Relaxed structures from a DFT study of Zr on Mg's site in MgZn3Se4 (P-43m)

They can include metastable forms and reference structures, such as a clean host or a free molecule. Learned potentials proposed many of the starting structures, and made any amorphous part.

A periodic cell (Mg5Se24Zn18Zr, charge -2), relaxed in DD-RSH-CAM:
48
Lattice="-5.7376 -5.7376 5.7376 -5.7376 5.7376 5.7376 -5.7376 0 -11.4751" pbc="T T T"
Zn -8.485 0.051 -8.656
Se -7.206 1.475 -7.099
Se -10.093 4.274 -7.109
Zn -9.355 -3.502 -6.48
Mg -11.428 0.03 -5.67
Mg -5.742 -0.003 -5.663
Zn -8.621 2.861 -5.699
Zr -11.053 -5.305 -5.326
Se -7.217 -1.469 -4.312
Se -12.845 4.291 -4.343
Se -9.942 1.447 -4.206
Se -9.568 -4.029 -3.828
Zn -12.216 -3.509 -3.622
Zn -5.787 -2.764 -2.881
Zn -11.423 2.874 -2.885
Zn -8.541 -0.111 -2.795
Zn -2.821 0.026 -2.827
Zn -14.388 0.068 -2.701
Se -10.086 -1.477 -1.509
Se -4.246 -1.437 -1.43
Se -12.82 1.506 -1.45
Se -7.158 1.484 -1.435
Se -9.986 4.276 -1.402
Se -7.068 -4.244 -1.333
Zn -8.657 -2.781 -0.084
Mg -11.387 0.009 -0.007
Mg -5.693 0.04 0.021
Zn -8.582 2.859 0.035
Se -7.231 -1.398 1.416
Se -4.218 1.518 1.433
Se -9.941 -4.267 1.46
Se -12.873 -1.468 1.457
Se -10.011 1.511 1.512
Se -7.161 4.281 1.491
Zn -11.438 -2.899 2.845
Zn -5.813 -2.789 2.871
Zn -8.597 0.04 2.872
Zn -5.709 2.842 2.888
Zn -14.145 -0.088 3.043
Se -10.035 -1.422 4.245
Se -4.33 -1.286 4.154
Se -7.145 -4.274 4.297
Se -7.175 1.46 4.305
Zn -8.564 -2.814 5.665
Mg -11.384 0.014 5.833
Zn -8.58 2.87 5.759
Se -7.334 -1.285 7.168
Se -10.001 1.533 7.278
